The complex formed by Ga-site Fe and a vacancy on the Ga sublattice in hexagonal GaN (charge -3, spin 5/2, about C1 symmetry, nucleus: Ga with 4 N at 1.86 to 1.98 Å, 3.13 Å from the atom with the most spin) was studied in DD-PBE0 on HSE06 geometries (remark: the isotropic part lacks core polarization), where its gallium-69 contact hyperfine constant equals 19.4 MHz and its axial hyperfine coupling constant b of ⁶⁹Ga (with A∥ = a + 2b) equals 1.70 MHz.

A vacancy on the Ga sublattice in beta-Ga₂O₃ (C2/m, #12) (charge -1, spin 1, on the Ga site with 4 O at a mean 1.84 Å, about C2h symmetry, nucleus: Ga with 6 O at 1.92 to 2.09 Å, 1.97 Å from the atom with the most spin, mean of 4 alike) was studied in PBEsol on HSE06 geometries (remark: the isotropic part lacks core polarization), where its gallium-69 contact hyperfine constant equals -46.9 MHz and its axial hyperfine coupling constant b of ⁶⁹Ga (with A∥ = a + 2b) equals 0.07 MHz.